Computed values

At the r2SCAN meta-GGA level, MnAu8In2 in C2/m shows a sizes of spin moments (with spin-orbit coupling, Mn) of 4.21 μB.